Relaxed structures from a DFT study of In on Hf's site near the interface of amorphous HfO2 on amorphous InGaZn4O7

They can include metastable forms and reference structures, such as a clean host or a free molecule. Learned potentials proposed many of the starting structures, and made any amorphous part.

A periodic cell (Ga11Hf39In12O157Zn44, charge -1), relaxed in r2SCAN:
263
Lattice="11 0 0 0 11 0 0 0 26.5684" pbc="T T T"
O 4.931 2.957 0.015
O 2.994 6.741 0.61
O 10.934 7.095 0.606
In 1.744 2.477 0.718
Zn 10.9 10.967 0.937
O 6.524 8.883 0.99
O 9.61 9.518 0.95
Zn 7.336 7.141 1.144
O 1.729 10.038 1.152
O 1.523 4.489 1.297
Zn 5.899 1.941 1.417
O 6.159 5.602 1.411
O 5.282 0.094 1.525
Zn 2.601 8.426 1.555
In 7.812 10.505 1.603
Zn 3.355 0.191 1.855
Zn 4.394 6.136 1.923
O 10.89 1.67 1.981
Zn 10.124 7.976 2.183
O 7.803 1.473 2.321
O 2.646 1.9 2.539
Zn 5.386 9.27 2.609
Ga 9.312 2.392 2.725
O 8.93 4.17 2.681
Zn 6.959 4.418 2.719
O 5.515 3.204 2.816
O 8.406 7.292 2.825
O 4.074 7.898 2.812
Zn 1.437 5.171 3.073
O 3.434 5.472 3.553
O 0.129 6.514 3.644
O 6.993 9.989 3.62
Zn 0.978 1.888 3.666
In 3.715 3.279 3.748
O 10.249 9.195 3.929
O 3.978 10.572 3.87
In 9.054 5.742 4.134
Zn 5.731 0.343 4.351
O 1.664 3.615 4.376
O 9.961 1.903 4.491
Zn 8.175 8.719 4.461
Ga 3.554 7.056 4.603
O 2.153 8.4 4.551
O 7.131 4.892 4.669
Zn 10.126 10.976 4.692
Ga 0.38 7.968 4.771
O 1.287 0.343 5.068
O 4.923 2.077 5.104
Ga 2.753 10.082 5.097
Zn 6.313 3.366 5.412
O 5.047 7.423 5.625
O 8.263 7.235 5.693
Zn 1.032 4.737 5.865
O 10.044 4.992 5.875
Zn 9.55 3.089 6.067
Zn 6.511 6.169 6.079
O 8.896 10.422 6.099
O 2.4 6.132 6.227
O 6 10.865 6.36
Ga 1.175 1.369 6.626
O 0.088 7.941 6.58
O 7.753 2.436 6.714
Zn 5.363 9 6.709
Zn 4.662 1.283 6.818
O 3.305 9.553 6.831
Ga 7.676 0.52 6.926
O 0.466 3.022 6.895
O 5.345 4.541 6.865
In 9.454 6.591 7.337
O 2.83 1.165 7.43
Zn 10.19 9.585 7.355
Zn 3.701 5.312 7.477
Zn 1.987 7.684 7.536
O 0.101 0.317 7.702
O 7.634 5.53 7.982
O 6.339 8.347 8.32
In 6.595 3.656 8.382
O 5.233 2.037 8.522
Ga 2.669 10.48 8.451
O 7.69 0.278 8.743
Zn 0.64 3.893 8.69
O 10.691 5.581 8.726
O 9.403 8.412 8.747
O 3.489 6.912 8.825
O 1.469 9.107 8.818
O 2.606 4.166 8.876
Zn 3.308 2.374 9.219
Ga 0.246 0.934 9.443
Zn 4.642 8.367 9.435
Zn 5.752 0.563 9.642
In 6.74 6.46 9.61
O 4.203 10.263 9.577
O 2.045 0.778 9.848
O 10.69 2.61 9.809
In 7.704 9.352 9.796
O 5.348 4.899 10.026
In 10.957 8.957 10.306
Zn 8.28 1.35 10.442
O 7.376 3.117 10.391
In 3.297 5.525 10.445
O 10.105 10.896 10.393
Ga 10.295 5.913 10.465
O 6.069 8.011 10.841
O 8.443 6.116 10.875
O 4.082 2.098 11.041
O 0.553 7.117 11.049
O 6.914 10.991 11.105
Zn 5.581 3.361 11.354
O 8.953 8.872 11.494
In 3.335 10.979 11.531
Zn 8.425 4.255 11.626
O 10.428 4.543 11.715
Zn 10.771 2.616 11.778
O 1.586 9.787 11.908
O 2.304 4.595 12.072
O 3.727 6.919 12.053
Zn 2.068 7.949 12.167
O 9.088 1.588 12.319
Zn 9.427 10.617 12.275
Zn 2.742 2.657 12.391
Zn 8.331 7.385 12.541
Ga 5.184 7.951 12.579
O 4.739 9.744 12.572
O 1.026 1.794 12.958
Zn 6.403 10.78 12.967
Zn 0.566 5.428 13.075
O 5.144 4.005 13.164
O 6.58 7.028 13.399
O 3.731 0.922 13.465
O 8.175 4.079 13.543
Zn 3.471 5.076 13.64
Zn 1.056 10.838 13.693
O 6.549 1.612 13.811
O 9.579 6.626 13.85
O 1.415 7.085 13.761
Ga 8.286 2.253 13.912
O 10.226 9.938 13.899
Zn 6.48 5.09 13.951
O 7.206 9.594 14.301
O 2.945 3.18 14.375
Zn 10.759 8.08 14.358
O 10.932 4.222 14.608
Zn 4.094 10.25 14.599
Hf 4.807 2.229 14.694
O 4.559 8.193 14.692
O 2.205 9.686 14.849
Hf 1.134 2.651 14.994
O 9.352 1.503 15.216
Hf 9.261 5.202 15.295
Hf 2.62 7.682 15.397
Hf 8.795 10.283 15.431
O 3.118 5.723 15.457
Hf 6.551 7.842 15.539
O 1.01 0.807 15.598
O 7.257 5.868 15.588
O 4.777 0.677 16.033
O 5.09 3.748 16.062
O 0.69 7.882 16.147
O 8.509 8.302 16.107
O 8.171 3.7 16.205
O 7.559 0.432 16.571
O 10.306 9.927 16.684
O 1.855 3.262 16.795
Hf 1.357 10.213 16.866
O 9.786 5.959 17.049
O 5.406 6.584 17.012
O 5.919 9.103 17.034
O 2.964 8.759 17.134
Hf 3.375 4.622 17.177
Hf 8.731 2.047 17.282
Hf 6.604 4.709 17.373
Hf 10.191 7.928 17.52
Hf 5.852 0.08 17.689
O 10.268 3.45 18.049
O 1.989 0.63 18.084
Hf 4.498 7.928 18.191
O 10.183 0.975 18.305
O 7.292 2.941 18.391
O 2.984 6.25 18.351
Hf 0.939 2.229 18.513
O 4.902 4.296 18.515
O 7.705 5.856 18.723
O 0.532 9.221 18.661
O 8.808 8.662 18.893
O 7.507 0.39 19.033
O 4.727 9.899 18.985
Hf 9.61 5.075 19.146
O 0.169 6.617 19.139
O 5.086 1.519 19.22
O 2.343 3.81 19.162
Hf 9.324 10.613 19.62
O 5.58 7.361 19.849
Hf 4.176 3.257 20.124
Hf 1.809 5.659 20.098
Hf 7.662 7.597 20.195
Hf 7.244 2.073 20.418
O 8.723 3.645 20.445
O 0.731 1.906 20.491
Hf 1.143 8.924 20.495
Hf 4.413 0.031 20.594
O 0.012 4.611 20.695
O 2.684 7.536 20.712
O 2.459 10.395 20.755
O 9.015 1.174 20.894
O 8.994 6.363 20.892
O 5.901 3.56 21.085
O 10.831 10.372 21.058
O 8.322 9.503 21.209
O 3.419 1.722 21.282
O 3.436 4.868 21.306
O 6.198 0.56 21.48
Hf 10.187 2.746 21.521
Hf 4.684 7.4 21.728
O 4.855 9.426 21.795
O 10.948 7.941 22.002
Hf 1.685 0.796 22.094
O 6.792 7.84 22.083
O 1.339 5.846 22.375
Hf 10.143 5.906 22.486
Hf 6.779 9.917 22.535
O 7.649 2.554 22.691
O 1.507 2.936 22.806
O 5.569 5.979 22.896
O 10.803 1.12 23.03
Hf 6.418 4.142 23.005
Hf 10.017 9.959 22.976
O 1.355 9.754 23.072
O 10.202 3.954 23.18
Hf 2.693 4.444 23.231
O 8.203 5.555 23.43
Hf 1.481 7.694 23.438
O 3.515 7.701 23.379
O 8.278 10.958 23.501
O 4.505 3.547 23.645
O 8.877 8.36 23.809
O 2.676 0.731 23.942
Hf 7.104 7.172 24.177
O 6.192 8.995 24.334
O 10.852 6.705 24.43
O 5.596 0.878 24.488
Hf 7.659 1.546 24.581
Hf 0.27 2.554 24.567
O 2.48 5.852 24.749
Zn 8.975 4.308 24.943
O 10.697 9.867 24.936
Hf 4.04 2.025 25.026
O 7.033 3.706 24.982
O 9.357 2.28 25.179
O 2.211 3.253 25.237
Hf 3.815 7.438 25.393
O 1.719 8.282 25.355
Hf 1.942 10.412 25.372
O 5.552 6.462 25.47
O 10.812 4.299 25.724
Hf 9.913 8.152 25.665
O 3.825 9.396 25.886
O 0.66 1.055 25.989
O 8.216 7.079 25.956
In 5.713 10.252 26.019
O 7.455 0.418 26.293
Zn 5.833 4.633 26.271
Hf 1.087 5.713 26.299
O 3.138 0.897 26.474

A periodic cell (Ga11Hf39In12O157Zn44, charge +3), relaxed in r2SCAN:
263
Lattice="11 0 0 0 11 0 0 0 26.5684" pbc="T T T"
O 4.385 8.496 0.266
O 10.931 7.115 0.551
O 2.916 6.44 0.703
In 1.49 2.48 0.853
O 9.704 9.495 0.874
O 6.77 8.869 1.098
Zn 0.167 10.762 1.055
Zn 7.37 7.045 1.154
O 6.186 5.506 1.337
Zn 5.989 1.746 1.362
O 1.247 4.432 1.49
Zn 2.86 8.334 1.539
O 1.876 9.949 1.537
In 7.977 10.482 1.63
O 5.212 10.968 1.653
O 10.881 1.542 2.031
Zn 4.432 6.02 1.993
Zn 3.35 0.034 2.18
Zn 10.161 7.923 2.19
O 7.825 1.422 2.329
O 2.656 1.831 2.476
O 5.432 3.18 2.537
O 8.899 4.1 2.688
Zn 6.94 4.308 2.714
Zn 5.525 9.108 2.654
Ga 9.328 2.335 2.79
O 8.438 7.211 2.785
O 4.231 7.753 2.953
Zn 1.483 5.139 3.226
O 3.477 5.361 3.614
O 0.127 6.483 3.646
O 7.076 9.95 3.643
Zn 1.007 1.814 3.72
In 3.76 3.188 3.733
O 10.255 9.147 3.921
O 4.022 10.524 4.028
In 9.066 5.691 4.129
Zn 5.808 0.256 4.379
O 1.737 3.493 4.445
O 9.982 1.855 4.528
O 7.091 4.848 4.616
O 2.195 8.325 4.584
Zn 8.24 8.749 4.593
Ga 3.602 6.972 4.677
Zn 10.178 10.921 4.738
Ga 0.412 7.929 4.767
O 5.05 2.054 5.022
O 1.289 0.274 5.09
Ga 2.748 9.996 5.179
Zn 6.411 3.32 5.505
O 8.26 7.16 5.677
O 5.068 7.348 5.741
Zn 1.066 4.67 5.911
O 10.061 4.949 5.868
Zn 9.589 3.05 6.119
Zn 6.536 6.106 6.112
O 8.901 10.333 6.1
O 2.42 6.08 6.236
O 6.018 10.837 6.39
Ga 1.198 1.349 6.63
O 0.097 7.906 6.575
O 7.791 2.398 6.731
Zn 5.378 8.972 6.739
Zn 4.686 1.29 6.766
Ga 7.709 0.477 6.93
O 0.486 2.997 6.93
O 5.371 4.5 6.87
O 3.307 9.465 6.894
In 9.478 6.559 7.34
O 2.865 1.117 7.386
Zn 10.247 9.55 7.388
Zn 3.725 5.291 7.493
Zn 2.003 7.667 7.545
O 0.08 0.32 7.684
O 7.626 5.525 7.967
In 6.594 3.652 8.434
O 6.363 8.343 8.354
O 5.227 2.027 8.505
Ga 2.671 10.46 8.454
O 7.715 0.272 8.745
Zn 0.652 3.884 8.724
O 10.701 5.569 8.739
O 3.486 6.906 8.835
O 9.414 8.381 8.755
O 1.439 9.109 8.814
O 2.619 4.154 8.878
Zn 3.318 2.361 9.201
Ga 0.232 0.933 9.425
Zn 4.637 8.364 9.433
Zn 5.766 0.534 9.593
In 6.736 6.473 9.606
O 4.199 10.258 9.591
O 2.041 0.789 9.813
O 10.668 2.603 9.809
In 7.729 9.35 9.795
O 5.346 4.905 10.022
In 10.953 8.944 10.314
Zn 8.28 1.363 10.42
O 7.367 3.124 10.412
In 3.288 5.524 10.443
O 10.11 10.881 10.381
Ga 10.285 5.924 10.468
O 8.429 6.134 10.875
O 6.035 8.014 10.861
O 4.059 2.113 11.055
O 0.549 7.113 11.079
O 6.907 10.991 11.08
Zn 5.576 3.37 11.365
O 8.943 8.878 11.511
In 3.313 10.996 11.493
Zn 8.414 4.281 11.633
O 10.413 4.559 11.725
Zn 10.762 2.635 11.764
O 1.586 9.805 11.927
O 2.287 4.601 12.07
O 3.703 6.899 12.111
Zn 2.055 7.961 12.182
Zn 9.428 10.639 12.244
O 9.079 1.605 12.291
Zn 2.738 2.683 12.397
Zn 8.288 7.392 12.538
Ga 5.162 7.963 12.563
O 4.716 9.776 12.597
Zn 6.412 10.8 12.926
O 1.012 1.839 12.971
Zn 0.558 5.459 13.062
O 5.138 4.03 13.165
O 6.53 7.048 13.428
O 3.656 0.935 13.461
O 8.174 4.121 13.56
Zn 3.487 5.157 13.593
Zn 1.051 10.886 13.679
O 6.524 1.634 13.761
O 1.37 7.129 13.789
Ga 8.262 2.288 13.851
O 9.536 6.671 13.868
O 10.209 9.997 13.893
Zn 6.479 5.106 13.971
Zn 10.717 8.136 14.301
O 7.151 9.603 14.282
O 2.954 3.209 14.371
O 10.934 4.281 14.631
Zn 4.079 10.268 14.553
Hf 4.811 2.274 14.683
O 4.495 8.255 14.722
O 2.187 9.746 14.868
Hf 1.127 2.704 14.981
O 9.312 1.546 15.173
Hf 9.275 5.264 15.322
O 3.108 5.777 15.422
Hf 2.56 7.732 15.419
Hf 8.728 10.351 15.36
Hf 6.515 7.863 15.524
O 0.966 0.864 15.601
O 7.261 5.912 15.613
O 4.742 0.68 15.971
O 5.104 3.775 16.039
O 0.612 8.032 16.14
O 8.477 8.363 16.102
O 8.192 3.773 16.224
O 7.493 0.506 16.49
O 10.197 10.059 16.685
O 1.842 3.329 16.799
Hf 1.294 10.287 16.865
O 5.357 6.58 17
O 5.873 9.114 17.004
Hf 3.385 4.668 17.12
O 9.821 6.024 17.114
Hf 8.707 2.073 17.2
O 2.879 8.787 17.185
Hf 6.598 4.746 17.368
Hf 10.085 8.028 17.475
Hf 5.821 0.082 17.632
O 1.941 0.705 18.081
O 10.234 3.51 18.079
Hf 4.456 7.941 18.18
O 10.16 1.046 18.288
O 7.227 2.892 18.308
O 2.95 6.251 18.316
Hf 0.919 2.325 18.51
O 4.881 4.298 18.5
O 7.685 5.855 18.748
O 0.32 9.385 18.65
O 7.508 0.313 18.939
O 8.731 8.663 18.916
O 4.715 9.896 18.953
O 5.078 1.513 19.18
O 2.301 3.82 19.221
Hf 9.568 5.131 19.19
O 0.24 6.822 19.305
Hf 9.345 10.591 19.554
O 5.601 7.413 19.826
Hf 4.168 3.255 20.081
Hf 1.825 5.689 20.088
Hf 7.185 2.003 20.245
Hf 7.633 7.663 20.271
O 8.626 3.65 20.359
Hf 1.068 8.798 20.381
O 0.605 2.01 20.51
O 2.378 10.334 20.548
Hf 4.34 10.993 20.534
O 2.733 7.583 20.63
O 8.959 1.145 20.809
O 10.925 4.679 20.753
O 8.944 6.394 20.976
O 5.888 3.399 21.11
O 10.861 10.363 21.051
O 3.313 1.691 21.165
O 3.57 5.017 21.198
O 8.343 9.537 21.28
O 6.176 0.512 21.355
Hf 9.983 2.757 21.566
Hf 4.676 7.404 21.669
Hf 1.562 0.736 21.823
O 4.683 9.46 21.883
O 6.701 8.004 22.131
O 10.953 7.998 22.057
O 1.382 5.951 22.316
Hf 10.213 5.935 22.487
O 5.815 5.899 22.629
O 7.92 2.576 22.69
Hf 6.587 10.056 22.676
Hf 9.884 9.853 22.84
Hf 6.504 4.053 22.947
O 10.826 1.165 22.959
O 1.705 3.282 22.967
O 1.64 9.737 22.988
O 10.319 3.952 23.209
Hf 2.945 4.729 23.156
O 3.555 7.182 23.356
O 8.296 5.455 23.53
Hf 1.54 7.724 23.462
O 4.601 3.544 23.636
O 8.28 10.862 23.588
O 2.378 1.026 23.753
O 8.853 8.221 23.755
O 5.754 0.799 24.052
Hf 7.078 7.123 24.099
O 6.045 8.907 24.441
Hf 0.551 2.478 24.496
O 10.97 6.737 24.48
Hf 7.69 1.446 24.666
O 10.797 9.652 24.727
Hf 4.096 1.855 24.813
Zn 9.096 4.09 24.826
O 2.433 5.657 24.905
O 7.16 3.551 24.985
Hf 1.869 10.451 24.977
O 9.504 2.166 25.114
O 5.592 6.112 25.262
O 2.214 8.442 25.257
Hf 3.874 7.128 25.518
O 2.406 2.894 25.594
Hf 9.849 8.103 25.643
O 3.666 0.059 25.744
O 10.965 4.099 25.724
O 8.131 7.084 25.934
O 0.796 0.87 26.033
In 5.554 10.088 26.161
Zn 5.904 4.429 26.261
O 7.254 0.411 26.362
O 5.175 2.63 26.358
Hf 1.062 5.616 26.441

A periodic cell (Ga11Hf39In12O157Zn44, charge +4, net moment 1 μB), relaxed in r2SCAN:
263
Lattice="11 0 0 0 11 0 0 0 26.5684" pbc="T T T"
O 4.472 8.565 0.285
O 10.971 7.153 0.57
O 2.953 6.509 0.662
In 1.474 2.509 0.84
O 9.625 9.495 0.898
Zn 0.095 10.785 1.028
O 6.603 8.758 1.086
Zn 7.375 6.979 1.163
O 6.15 5.457 1.35
Zn 5.976 1.795 1.386
O 1.857 9.973 1.393
O 1.293 4.474 1.463
Zn 2.811 8.348 1.529
O 5.247 0.012 1.609
In 7.859 10.459 1.614
O 10.858 1.566 2.014
Zn 4.403 6.018 1.999
Zn 3.348 0.067 2.056
Zn 10.155 7.937 2.201
O 7.79 1.428 2.312
O 2.644 1.844 2.458
O 5.413 3.202 2.596
O 8.872 4.107 2.685
Zn 6.926 4.306 2.732
Zn 5.413 9.143 2.69
Ga 9.297 2.33 2.778
O 8.43 7.216 2.786
O 4.156 7.742 2.942
Zn 1.454 5.144 3.223
O 3.451 5.356 3.622
O 7.045 9.934 3.603
Zn 0.984 1.805 3.697
O 0.109 6.483 3.66
In 3.708 3.193 3.757
O 10.239 9.146 3.925
O 4.011 10.504 3.949
In 9.058 5.696 4.132
Zn 5.781 0.264 4.363
O 1.686 3.495 4.436
O 9.95 1.853 4.516
O 7.08 4.839 4.626
O 2.168 8.333 4.594
Zn 8.215 8.726 4.552
Ga 3.567 6.971 4.681
Zn 10.15 10.922 4.727
Ga 0.391 7.932 4.779
O 5.01 2.051 5.025
O 1.286 0.287 5.069
Ga 2.748 10.011 5.138
Zn 6.382 3.308 5.506
O 8.222 7.157 5.677
O 5.048 7.351 5.731
Zn 1.034 4.676 5.912
O 10.031 4.951 5.876
Zn 9.567 3.047 6.111
Zn 6.511 6.105 6.116
O 8.872 10.332 6.084
O 2.394 6.085 6.242
O 6.002 10.836 6.364
Ga 1.181 1.354 6.614
O 0.062 7.9 6.584
O 7.766 2.4 6.724
Zn 5.357 8.968 6.748
Zn 4.673 1.279 6.773
Ga 7.689 0.479 6.92
O 0.462 2.997 6.928
O 5.349 4.511 6.862
O 3.308 9.501 6.864
In 9.445 6.557 7.347
O 2.847 1.142 7.383
Zn 10.207 9.553 7.372
Zn 3.702 5.299 7.501
Zn 1.973 7.664 7.545
O 0.068 0.312 7.665
O 7.586 5.542 7.982
In 6.577 3.662 8.438
O 6.34 8.35 8.378
Ga 2.657 10.471 8.428
O 5.216 2.035 8.505
O 7.698 0.274 8.735
Zn 0.632 3.886 8.719
O 10.68 5.572 8.737
O 3.476 6.92 8.836
O 9.394 8.387 8.758
O 1.443 9.109 8.807
O 2.6 4.169 8.894
Zn 3.304 2.372 9.189
Ga 0.206 0.933 9.404
Zn 4.616 8.382 9.454
Zn 5.76 0.54 9.587
In 6.702 6.494 9.633
O 4.181 10.276 9.579
O 2.016 0.794 9.797
O 10.646 2.6 9.803
In 7.722 9.361 9.806
O 5.324 4.914 10.041
In 10.943 8.943 10.295
Zn 8.277 1.363 10.415
O 7.346 3.121 10.417
In 3.271 5.555 10.447
O 10.098 10.881 10.377
Ga 10.275 5.923 10.467
O 8.414 6.137 10.873
O 5.997 8.05 10.902
O 4.03 2.11 11.062
O 0.54 7.116 11.075
O 6.902 10.997 11.077
Zn 5.555 3.368 11.37
In 3.269 0.006 11.456
O 8.946 8.887 11.523
Zn 8.408 4.276 11.618
O 10.407 4.553 11.718
Zn 10.754 2.625 11.758
O 1.568 9.807 11.928
O 2.275 4.646 12.092
O 3.693 6.926 12.137
Zn 2.025 7.96 12.194
O 9.083 1.595 12.291
Zn 2.685 2.74 12.321
Zn 9.453 10.636 12.259
Zn 8.289 7.391 12.524
Ga 5.134 8.011 12.625
O 4.68 9.867 12.642
Zn 6.431 10.808 12.921
O 1.025 1.814 12.952
Zn 0.535 5.471 13.066
O 5.14 4.049 13.181
O 6.548 7.08 13.434
O 3.651 0.931 13.491
O 8.172 4.116 13.551
Zn 3.504 5.184 13.583
Zn 1.057 10.845 13.689
O 6.531 1.64 13.755
Ga 8.274 2.283 13.847
O 9.547 6.642 13.84
O 1.345 7.143 13.813
Zn 6.494 5.139 13.948
O 10.204 10.004 13.944
O 2.984 3.081 14.323
Zn 10.671 8.128 14.325
O 7.144 9.631 14.317
O 10.941 4.24 14.613
Hf 4.866 2.308 14.717
O 4.518 8.217 14.7
Zn 4.121 10.254 14.667
O 2.22 9.755 14.886
Hf 1.122 2.655 14.965
O 9.323 1.548 15.173
Hf 9.281 5.232 15.286
O 3.089 5.754 15.413
Hf 2.572 7.735 15.403
Hf 8.719 10.349 15.39
Hf 6.552 7.862 15.531
O 0.942 0.843 15.629
O 7.283 5.915 15.612
O 4.761 0.691 15.982
O 5.116 3.791 16.048
O 0.587 8.139 16.141
O 8.561 8.369 16.09
O 8.186 3.756 16.213
O 7.486 0.525 16.488
O 1.881 3.314 16.759
O 10.148 10.158 16.879
Hf 1.325 10.265 16.884
O 5.376 6.581 16.999
O 5.895 9.116 17.004
Hf 3.397 4.682 17.138
O 9.851 5.957 17.074
Hf 8.711 2.079 17.192
O 2.916 8.774 17.161
Hf 6.622 4.759 17.377
Hf 10.162 7.919 17.554
Hf 5.834 0.086 17.654
O 2.009 0.673 18.095
O 10.242 3.389 18.113
O 10.219 0.936 18.204
Hf 4.48 7.94 18.184
O 7.267 2.909 18.331
O 2.957 6.266 18.32
Hf 1.007 2.307 18.482
O 4.909 4.313 18.498
O 7.723 5.86 18.742
O 0.45 9.264 18.666
O 7.524 0.304 18.94
O 8.765 8.614 18.91
O 4.726 9.896 18.963
O 5.115 1.516 19.187
O 2.337 3.826 19.176
Hf 9.589 5.08 19.197
O 0.179 6.687 19.203
Hf 9.321 10.539 19.579
O 5.621 7.395 19.823
Hf 4.207 3.266 20.084
Hf 1.824 5.683 20.087
Hf 7.22 2.006 20.277
Hf 7.662 7.623 20.269
O 8.639 3.665 20.41
O 0.645 2.01 20.476
Hf 1.141 8.866 20.453
Hf 4.388 0.007 20.553
O 2.733 7.571 20.64
O 2.425 10.373 20.605
O 9.011 1.159 20.75
O 10.962 4.654 20.757
O 8.976 6.364 20.978
O 10.871 10.384 21.047
O 5.917 3.423 21.105
O 3.361 1.712 21.171
O 3.568 5.003 21.188
O 8.377 9.517 21.26
O 6.215 0.505 21.378
Hf 10.025 2.752 21.557
Hf 4.71 7.389 21.672
Hf 1.597 0.79 21.846
O 4.72 9.447 21.873
O 6.737 7.982 22.126
O 10.973 7.974 22.054
O 1.398 5.939 22.331
Hf 10.231 5.91 22.498
O 7.892 2.531 22.686
O 5.805 5.894 22.652
Hf 6.619 10.02 22.673
O 1.756 3.244 22.94
Hf 9.95 9.83 22.861
O 10.85 1.19 22.958
Hf 6.542 4.053 22.951
O 1.55 9.734 22.996
Hf 2.964 4.701 23.146
O 10.33 3.943 23.209
O 3.575 7.211 23.349
O 8.298 5.435 23.536
Hf 1.56 7.711 23.479
O 4.638 3.529 23.638
O 8.318 10.845 23.557
O 2.415 0.986 23.766
O 8.879 8.213 23.766
O 5.746 0.718 24.119
Hf 7.108 7.104 24.1
O 6.024 8.863 24.435
Hf 0.563 2.515 24.485
O 0.005 6.746 24.514
Hf 7.728 1.435 24.625
Hf 4.081 1.873 24.819
O 10.791 9.668 24.79
Zn 9.114 4.104 24.856
O 2.483 5.687 24.89
O 7.181 3.53 25.003
Hf 1.847 10.468 25.018
O 9.516 2.173 25.124
O 5.619 6.103 25.281
O 2.295 8.477 25.253
Hf 3.934 7.152 25.478
O 2.414 2.924 25.576
O 10.975 4.132 25.721
Hf 9.842 8.105 25.676
O 3.622 0.115 25.822
O 8.151 7.053 25.945
O 0.772 0.916 26.025
In 5.544 10.205 26.05
Zn 5.901 4.411 26.248
O 7.322 0.352 26.316
O 5.178 2.626 26.367
Hf 1.089 5.656 26.416
